Calculated properties

LaPd2GeSb [P4/nmm, #129], (110) surface plane, 8.9 Å thick layer by mBEEF => work function 4.2 eV